First-principles data

| Compound | Space group | System | Method | Remark | Electron effective mass [m_e] |
|---|---|---|---|---|---|
| K₂SnCl₆ | Fm3̄m | under 1 GPa | GLLB-SC | - | 0.48 |
| Zr₂P₂ClBr | - | isolated sheet, biaxial in-plane strain ε = +1% | DFT-PBEsol | doubtful: the gap is so narrow that the bands may be inverted | 0.71 |
| thortveitite-type Cd₂V₂O₇ | - | - | DFT-PBE | - | 1.47 |
| HfSi₃O₈ | P3m1 | with the lattice vectors of GeSi₃O₈ | DFT-r2SCAN | - | 0.69 |
| AlN | - | - | DFT-PBEsol | - | 0.29 |
| Mg₂Cd₂ZnHgTe₆ | C2 | -1% biaxial strain parallel to (100) | DFT (LDA) | - | 0.08 |
| Li₃SbS₄ | I4̄3m | - | DFT-PBEsol | doubtful | 1.09 |
| Ruddlesden-Popper Sr2TiO4 | I4/mmm | at 4 GPa | DFT-r2SCAN | doubtful | 0.63 |